Formula	Symmetry	System	Method	Remark	Result
GaPtZr	P-62c	-	HSE06	-	density of states within about 0.4 eV of the Fermi energy 0.263 states/eV per atom
ScHfP2	I41/amd	Mo substituting for Hf, 1 in 8	HSE06	-	density of states within about 0.4 eV of the Fermi energy 0.248 states/eV per atom
niobium(IV) sulfide	P-6m2	substitutional P on the S site (P_S) (site 3 of 4), 1/24 substitution	optPBE-vdW	-	density of states within about 0.4 eV of the Fermi energy 0.729 states/eV per atom
GaY4AsS2	P2/m	substitutional Cl on the S site (Cl_S) (site 2 of 2), 1/8 substitution	HISS	-	density of states within about 0.4 eV of the Fermi energy 0.201 states/eV per atom
PdAl	P213	As substituting for Al, 1 in 16	HISS	-	density of states within about 0.4 eV of the Fermi energy 0.142 states/eV per atom
InAuSc	P-62m	-	r2SCAN+SOC	-	density of states within about 0.4 eV of the Fermi energy 0.351 states/eV per atom
W3Si5C8	Cm	neutral W vacancy (site 2 of 3), 32-atom cell	r2SCAN+SOC	doubtful: the average over energy may be far from the value at the Fermi level itself, and can even change the other way	density of states within about 0.4 eV of the Fermi energy 0.162 states/eV per atom
PbInTa4C2	Amm2	-	r2SCAN+rVV10	-	density of states within about 0.4 eV of the Fermi energy 0.426 states/eV per atom
Cu2SrO3	Cmmm	-	r2SCAN+rVV10	-	density of states within about 0.4 eV of the Fermi energy 0.304 states/eV per atom
GaNiCoSc	F-43m	substitutional Mn on the Sc site (Mn_Sc), 1/8 substitution	PBEsol	-	density of states within about 0.4 eV of the Fermi energy 0.634 states/eV per atom; spin polarisation near the Fermi level -3.15 %; total spin magnetic moment of the cell 8.53 μB; maximum local spin moment 2.779 μB
Cu4Ag5	P31m	neutral vacant Ag site (Va_Ag) (next to 6 Ag and 6 Cu), cell size N_atoms = 27	PBEsol	-	density of states within about 0.4 eV of the Fermi energy 0.280 states/eV per atom
PtRh3	Pm-3m	substitutional Au on the Rh site (Au_Rh), 1/24 substitution	PBEsol	-	density of states within about 0.4 eV of the Fermi energy 1.499 states/eV per atom
InCu2	Cmcm	neutral Cu-on-In antisite (Cu_In), cell size N_atoms = 36	PBEsol	-	density of states within about 0.4 eV of the Fermi energy 0.286 states/eV per atom
Sr8Te5Se	C2/m	-	PBEsol	-	density of states within about 0.4 eV of the Fermi energy 0.295 states/eV per atom; ΔH_mix relative to Sr4Te3 (R-3m) and Sr4Se3 (R-3m) 6.986 meV atom⁻¹
Co3Si2Ge2	Cm	-	SG4	-	density of states within about 0.4 eV of the Fermi energy 0.795 states/eV per atom
Zr8CO3	C2/m	neutral vacant Zr site (Va_Zr) (site 3 of 3), cell size N_atoms = 36	r²SCAN	-	density of states within about 0.4 eV of the Fermi energy 0.599 states/eV per atom
CoAgCu6	P4/mmm	neutral Co vacancy, 32-atom cell	r²SCAN	-	density of states within about 0.4 eV of the Fermi energy 0.353 states/eV per atom; spin polarisation near the Fermi level -16.57 %; total spin magnetic moment of the cell 5.528 μB; maximum local spin moment 1.903 μB
Al4Mo	Cm	substitutional Cu on the Mo site (Cu_Mo) (10-fold site), 1/6 substitution	r2SCAN+SOC	-	density of states within about 0.4 eV of the Fermi energy 0.304 states/eV per atom
SnIr2La5	Fmmm	neutral vacant La site (Va_La) (3-fold site), cell size N_atoms = 32	optB88-vdW	-	density of states within about 0.4 eV of the Fermi energy 0.950 states/eV per atom
Ag2In2GaSn3	C222	-	r2SCAN+SOC	-	density of states within about 0.4 eV of the Fermi energy 0.347 states/eV per atom
PdYBC	P4/nmm	neutral vacant B site (Va_B), cell size N_atoms = 32	EV93	-	density of states within about 0.4 eV of the Fermi energy 0.203 states/eV per atom
tetragonal tin(II) oxide	-	substitutional Cd on the Sn site (Cd_Sn), 1/16 substitution	r²SCAN	-	density of states within about 0.4 eV of the Fermi energy 0.039 states/eV per atom
Fe2Al3Si	Fd-3m	Ni substituting for Si, 1 in 4	PBEsol	-	density of states within about 0.4 eV of the Fermi energy 0.683 states/eV per atom
Ir6MoTa5	Cm	two dopants in close proximity	r²SCAN	-	density of states within about 0.4 eV of the Fermi energy 0.680 states/eV per atom
CoAg	P-3m1	Ni substituting for Co (3-fold site), 6.25% Ni	r²SCAN	-	density of states within about 0.4 eV of the Fermi energy 0.653 states/eV per atom; spin polarisation near the Fermi level -55.43 %; total spin magnetic moment of the cell 28.82 μB; maximum local spin moment 2.024 μB
PbSnTi6	F4_132	-	BEEF-vdW	-	density of states within about 0.4 eV of the Fermi energy 1.455 states/eV per atom
ZnNi7	Fm-3m	-	LDA	-	density of states within about 0.4 eV of the Fermi energy 1.415 states/eV per atom; spin polarisation near the Fermi level -37.78 %; maximum local spin moment 0.446 μB
Pt2Au2Cu3	P-1	In substituting for Au, 1 in 8	HSE06	-	density of states within about 0.4 eV of the Fermi energy 0.276 states/eV per atom
Pt8Hf	I4/mmm	neutral vacant Pt site (Va_Pt) (next to 2 Hf and 10 Pt), cell size N_atoms = 27	PBEsol	-	density of states within about 0.4 eV of the Fermi energy 0.795 states/eV per atom
Cu3Ag5Co4	P3m1	substitutional Au on the Ag site (Au_Ag) (site 5 of 5), doped with 20% gold	PBEsol+SOC	-	density of states within about 0.4 eV of the Fermi energy 0.760 states/eV per atom; total spin magnetic moment of the cell 6.833 μB; maximum local spin moment 1.756 μB; magnitude of the largest atomic orbital magnetic moment 0.114 μB
Al2Co3Mo3	R32	substitutional Pb on the Al site (Pb_Al), 1/8 substitution	r²SCAN	-	density of states within about 0.4 eV of the Fermi energy 0.879 states/eV per atom
Ti2Ge	P4/nmm	neutral Ti interstitial, 24-atom cell	TM	-	density of states within about 0.4 eV of the Fermi energy 0.900 states/eV per atom